DFT results

hybrid DFT (HSE06) run on InGaSSe, Mg substituting for Ga in a sheet, 1 in 9 (remark: doubtful) finished: ionization energy = 6.31 eV
hybrid DFT (HSE06) run on niobium copper selenide (NbCuSe2) (#186), (11-20)-oriented surface, slab thickness = 5.3 Å (remark: doubtful: it includes the strain energy of another functional's geometry) finished: surface energy γ = 0.84 J/m2
optB88-vdW run on Pb3SSe2 (#15) finished: calculated largest energy gap near the Fermi level = 0.413 eV, calculated HOMO-LUMO energy gap ΔEHL = 0.413 eV
HSE06+D3 run on copper fluoride (CuF3) (#12), isolated sheet, 1 layer thick finished: electron affinity χ = 8.13 eV
DFT (PBEsol) run on Sr-Zn-Sn compound SrZn2Sn2 (#11), (100)-oriented surface, slab thickness = 4.7 Å finished: E_vac − EF = 3.82 eV
DFT (r2SCAN) run on ZrGe2N4 (Cc), V substituting for Zr, 1 in 4 finished: net spin magnetisation per cell = 1 μB, highest spin magnetic moment among all atomic sites = 0.785 μB
DFT (LDA) run on Sc-Mn-Rh compound Sc2MnRh3 (#65), (100)-oriented surface, slab thickness = 8.7 Å finished: E_vac − EF = 4.04 eV
DFT (PBEsol) run on Cu-Al compound CuAl8 (#139), (100)-oriented surface, slab thickness = 8.4 Å finished: E_vac − EF = 3.87 eV
hybrid DFT (HSE06) run on Ge3Si2C (#156) finished: electronic density of states near the Fermi level (within about 0.2 eV) = 0.059 states/eV per atom
DFT (r2SCAN) run on niobium chromium silicide (Nb2Cr3Si) (#194), neutral antisite chromium on the niobium sublattice, supercell size: 36 atoms finished: electronic density of states near the Fermi level (within about 0.4 eV) = 0.562 states/eV per atom
hybrid DFT (HSE06) run on palladium copper nitride (PdCu3N) (#221), platinum dopant on a palladium site, 1 out of 8 finished: energy of substitution = 0.65 eV
BEEF-vdW run on Rh-Pt-Al compound Rh5PtAl6 (#12), cadmium dopant on an aluminum site (next to 6 Al, 2 Pt and 6 Rh), 1 out of 18 finished: energy of substitution = 1.97 eV
r2SCAN+rVV10 run on PbGeI4 (#12), isolated sheet, 2-layer stack finished: cleaving energy = 0.21 J/m2
optB86b-vdW run on LaV2Si2C (#123) finished: electronic density of states near the Fermi level (within about 0.4 eV) = 0.648 states/eV per atom
DD-RSH-CAM run on Ni2GeO4 (#227) finished: calculated largest energy gap near the Fermi level = 4.642 eV, calculated HOMO-LUMO energy gap ΔEHL = 4.642 eV, highest spin magnetic moment among all atomic sites = 1.802 μB; vs measured: ordered moment = 2.2 μB (cubic, for Ni, 4.2 K)
HSE06+D3 run on AgInP2Se6 (P-31c), sheet, 1 layer finished: electron affinity χ = 4.09 eV